When orthorhombic Mg-Pd-Al compound Mg$_2$Pd$_2$Al in #71 (+0.5% uniaxial strain along [001]) is calculated with TASK, the electronic density of states near the Fermi level (within about 0.2 eV) is 0.335 states/eV per atom.
When tetragonal Al$_5$N$_4$As in #119 is calculated with PBEsol, the electronic density of states near the Fermi level (within about 0.2 eV) is 0.134 states/eV per atom.
We ran PBEsol on orthorhombic Y-Ni-Al compound YNi$_3$Al$_2$ in #65 and found that its electronic density of states near the Fermi level (within about 0.2 eV) is 0.763 states/eV per atom, its G$_{Hill}$ is 67.50 GPa, its Young's modulus E in the Hill approximation is 173.9 GPa, its Drude ħω_p (rms average over x, y and z) is 5.042 eV, its directionally averaged resistivity–mean free path product is 9.116 10⁻¹⁶ Ω m² and its Hill-averaged Poisson ratio is 0.288.
We ran r2SCAN on rhombohedral Pd-Ni-Sn compound PdNi$_2$Sn$_4$ in #166 (at 16 GPa) and found that its electronic density of states near the Fermi level (within about 0.2 eV) is 0.286 states/eV per atom.
When A15 V$_3$Ir in #223 (+1.5% shear strain between [001] and [110]) is calculated with PBEsol, the electronic density of states near the Fermi level (within about 0.2 eV) is 0.661 states/eV per atom, the total energy per atom referenced to zero strain is 1.019 meV/atom and the σ$_{shear}$ is 1.646 GPa.
When tetragonal BaAgSi$_3$ (barium silver silicide) in #107 is calculated with HISS+SOC, the electronic density of states near the Fermi level (within about 0.2 eV) is 0.167 states/eV per atom.
When orthorhombic Hf$_2$AlSi$_2$ (hafnium aluminum silicide) in #71 (+1.6% biaxial strain in the (010) plane, other dimensions held) is calculated with r2SCAN+SOC, the electronic density of states near the Fermi level (within about 0.2 eV) is 0.398 states/eV per atom, the total energy per atom referenced to zero strain is 9.417 meV/atom and the average in-plane normal stress (+ tensile, − compressive) is 5.455 GPa.
We ran r2SCAN on CaNiPb in P4/nmm and found that its electronic density of states near the Fermi level (within about 0.2 eV) is 0.755 states/eV per atom.
When orthorhombic Mn-Co-Pt-Ni compound MnCoPtNi in #47 (+0.75% biaxial strain in the (001) plane) is calculated with PBEsol, the electronic density of states near the Fermi level (within about 0.2 eV) is 1.157 states/eV per atom, the ⟨v$_F$⟩ is 2.613 10⁵ m/s, the spin polarisation in the vicinity of the Fermi level is 30.18 %, the maximum spin magnetic moment on a single atom is 2.897 μ_B, the total energy per atom referenced to zero strain is 1.438 meV/atom and the average in-plane normal stress (+ tensile, − compressive) is 2.517 GPa.
When tetragonal Pd-Cu-In compound Pd$_2$CuIn in #139 is calculated with N12, the electronic density of states near the Fermi level (within about 0.2 eV) is 0.246 states/eV per atom, the ⟨v$_F$⟩ is 10.24 10⁵ m/s, the Drude ħω_p (rms average over x, y and z) is 6.906 eV, the bare in-plane plasma frequency ω$_p$,ab is 6.068 eV, the c-axis unscreened plasma energy is 8.332 eV and the directionally averaged resistivity–mean free path product is 11.12 10⁻¹⁶ Ω m².
When orthorhombic La-Ir-Ni compound La$_2$Ir$_2$Ni in #71 (+3% biaxial strain in the (001) plane) is calculated with PBEsol, the electronic density of states near the Fermi level (within about 0.2 eV) is 0.509 states/eV per atom, the total energy per atom referenced to zero strain is 24.99 meV/atom and the average in-plane normal stress (+ tensile, − compressive) is 6.298 GPa.
When cubic Ta-Sn compound TaSn in #198 is calculated with r2SCAN, the electronic density of states near the Fermi level (within about 0.2 eV) is 0.335 states/eV per atom, the G$_{Hill}$ is 44.52 GPa, the Young's modulus E in the Hill approximation is 122.0 GPa, the elastic stiffness constant C$_{11}$ is 236.0 GPa, the elastic stiffness constant C$_{12}$ is 116.0 GPa and the elastic stiffness constant C$_{44}$ is 36.39 GPa.
We ran LDA (VWN) on tetragonal WFe$_3$Si$_2$ (tungsten iron silicide) in #123 (+1.5% uniaxial strain along [100]) and found that its electronic density of states near the Fermi level (within about 0.2 eV) is 0.524 states/eV per atom.
We ran HISS on tetragonal LaPdGe$_2$Si in #107 (+2% biaxial strain in the (100) plane) and found that its electronic density of states near the Fermi level (within about 0.2 eV) is 0.202 states/eV per atom and its average in-plane normal stress (+ tensile, − compressive) is 3.229 GPa.
When hexagonal Mn-Pt compound Mn$_3$Pt in #194 is calculated with HSE12s (remark: doubtful: a missing or small moment may come from starting with too little spin, or none), the electronic density of states near the Fermi level (within about 0.2 eV) is 0.533 states/eV per atom.
We ran r2SCAN on TaNbWMo3 in Pm and found that its electronic density of states near the Fermi level (within about 0.2 eV) is 0.474 states/eV per atom, its Drude ħω_p (rms average over x, y and z) is 7.453 eV and its directionally averaged resistivity–mean free path product is 7.835 10⁻¹⁶ Ω m².